formula	space group	system	functional	remark	result
Mn3Ir	P63/mmc, hexagonal	-	PBE	-	DOS within ~0.2 eV of EF 1.109 states/eV per atom
H2MnO2	-	neutral missing Mn atom (v_Mn) in a sheet, 35-atom supercell	PBEsol	not the ground state	total magnetic moment per cell 28 μ_B
Zn6SSe5	Cm, monoclinic	-	PBE	doubtful	mean electronic dielectric constant ε∞ 7.139; static refractive index n(0) averaged over directions 2.672
ordered Ga2Se0.5S2.5	P1, triclinic	-	HSE06@PBE	-	computed band gap 2.34 eV